When the product complex of the gas-phase ligand exchange Ti(CH3)2Cp2 + Zn(C2H5)2 → Ti(C2H5)(CH3)Cp2 + Zn(C2H5)(CH3) (singlet) is calculated with ωB97X-D3(BJ), the Ti–C separation for the bond that undergoes scission in the reaction is 4.77 Å, the Mayer bond index of the Ti-C bond that the reaction cleaves is 0.00, the Zn–C separation for the bond that undergoes scission in the reaction is 3.20 Å, the Mayer bond index of the Zn-C bond that the reaction cleaves is 0.06, the r_Ti–C (bond formed during the reaction) is 2.16 Å and the titanium-carbon bond order from Mayer analysis for the bond that the reaction forms is 1.01.